Calculated properties

CrZnMg₆O₈ (P4/mmm) by r2SCAN+U => reflectance dip wavelength 740 nm, dip reflectivity R_dip 3 %
InTaFe₂ (Fm3̄m) by DFT-r2SCAN => reflectance dip wavelength 510 nm, dip reflectivity R_dip 43 %
NbSc₃O (Pm3̄m) by DFT-r2SCAN => reflectance dip wavelength 620 nm, dip reflectivity R_dip 50 %
PdCa₂Si₂ (C2/m) by DFT-r2SCAN => reflectance dip wavelength 690 nm, dip reflectivity R_dip 39 %